Crystal, Case, Theory, Remark, Result
"Mo–CO bond cleavage in adsorbed Mo(CO), giving Mo* + CO*, on Mo(111)", -, harmonic transition-state theory on optB88-vdW//rev-vdW-DF2, the same calculation in rev-vdW-DF2 missed its lab check on barriers, "decadic logarithm of the forward rate coefficient in s⁻¹ at 200 °C 11.1; decadic logarithm of the forward rate coefficient in s⁻¹ at 300 °C 11.3; decadic logarithm of the forward rate coefficient in s⁻¹ at 400 °C 11.5; log10(k_rev/s⁻¹) at 300 °C, per site at unit coverages 9.3"
reaction Ru(chd)(CO)3* + O* → Ru(cyclo[CH2CHCHCHCHCH])(CO)3* + OH* on Ru(0001) precovered with 5.0 O per nm², "1.59 nm² cell, chd: 1,3-cyclohexadiene", harmonic transition-state theory on r²SCAN+rVV10//rev-vdW-DF2, "the same calculation in rev-vdW-DF2 missed its lab check on clean surfaces' barriers; may be too fast, as any rise to the separated fragments isn't counted", log10 of the forward reaction rate per site in s⁻¹ at unit coverages and 200 °C -2.1; log10 of the forward reaction rate per site in s⁻¹ at unit coverages and 300 °C 0.8; log10 of the forward reaction rate per site in s⁻¹ at unit coverages and 400 °C 2.9
the reaction Rh(hfac)(CO)2* + H* → Rh(CO)2* + Hhfac* on Rh(111), "Hhfac: hexafluoroacetylacetone (enol), hfac: hexafluoroacetylacetonate", harmonic transition-state theory on r²SCAN+rVV10//rev-vdW-DF2, "the same calculation in rev-vdW-DF2 missed its lab check on barriers; the saddle is only one stage's, and another may be higher; DFT didn't follow the whole path; the slab's lower magnetic state isn't used", "log10 of the forward reaction rate per site in s⁻¹ at unit coverages and 200 °C -2.7; log10 of the forward reaction rate per site in s⁻¹ at unit coverages and 300 °C 0.3; log10 of the forward reaction rate per site in s⁻¹ at unit coverages and 400 °C 2.3; log10(k_rev/s⁻¹) at 300 °C, per site at unit coverages 3.6"
NH2 dissociation to NH + H on Ir(111) with 5.8 preadsorbed NH per nm², simulation cell of 1.03 nm² in the surface plane, harmonic transition-state theory on optB88-vdW//rev-vdW-DF2, the same calculation in rev-vdW-DF2 missed its lab check on clean surfaces' barriers, "decadic logarithm of the forward rate coefficient in s⁻¹ at 200 °C 1.8; decadic logarithm of the forward rate coefficient in s⁻¹ at 300 °C 3.8; decadic logarithm of the forward rate coefficient in s⁻¹ at 400 °C 5.3; log10(k_rev/s⁻¹) at 300 °C, per site at unit coverages 3.0"